First-principles data

Formula  Case  Method  Remark  Nuclear quadrupole coupling constant C_Q of ¹⁷O [MHz]
InGaZnO4 (amorphous, low density, 4.75 g/cm³)  O atom (bonded to 1 In and 2 Ga; 2.92 Å from the defect) at interstitial H (charge -1; as H on metal; nearest metals Zn at 1.7 Å, In at 2.1 Å, Zn at 2.9 Å, In at 2.9 Å and Ga at 3.3 Å)  LAK on r²SCAN geometries  such values missed their lab check; a learned potential made the glass; usually not the lowest form at this charge  4.83